First-principles data

r²SCAN predicts that C8H32B6CrO2 (P21/c) (at 4.5 GPa) (remark: not the ground state; doubtful: the run may have ended in a false, metastable or unconverged electronic or spin state) has a hole mass (harmonic mean over directions) of 7.899 m_e and a largest spin moment on one atom of 1.975 μB.
TASK gives K2TaNbO6 (Cm) (+2% uniaxial strain along [001], other dimensions held) (remark: doubtful) a hole mass (harmonic mean over directions) of 1.686 m_e.
optPBE-vdW gives HgCu2SiS2TeSe (P1, triclinic) (remark: doubtful: the gap is so narrow that the bands may be inverted) a hole mass (harmonic mean over directions) of 0.200 m_e.
r2SCAN+rVV10 gives NiCaCl6 (R-3, rhombohedral) (remark: doubtful) a hole mass (harmonic mean over directions) of 5.486 m_e.
TASK predicts that C18H8S4 (P21/c) has a hole mass (harmonic mean over directions) of 1.636 m_e.
MS0 predicts that AuCa2O2Cl (R-3m, rhombohedral) ((0001) plane strained biaxially by -2%) (remark: doubtful) has a hole mass (harmonic mean over directions) of 0.754 m_e.
TASK gives B5PAs3Sb (R3m) (+1% biaxial strain in the (0001) plane, other dimensions held) a hole mass (harmonic mean over directions) of 0.237 m_e.
r²SCAN gives BaAu2HfS4 (I222) a hole mass (harmonic mean over directions) of 0.602 m_e.
TM gives Al2SSe2 (I4_1md, tetragonal) (at 2 GPa) a hole mass (harmonic mean over directions) of 0.472 m_e.
rVV10 predicts that C4H4O2 (P21) (at 1.5 GPa) (remark: doubtful: two programs disagree under rVV10) has a hole mass (harmonic mean over directions) of 2.967 m_e.
r²SCAN gives NaKRbAs (P6_3mc, hexagonal) a hole mass (harmonic mean over directions) of 0.953 m_e, a shear modulus (Hill average) of 10.10 GPa, a Young's modulus (Hill average) of 25.10 GPa, an elastic constant C11 of 34.40 GPa and an elastic constant C12 of 10.59 GPa.
r2SCAN+rVV10 gives W4TeS7 (R3m, rhombohedral) a hole mass (harmonic mean over directions) of 0.788 m_e.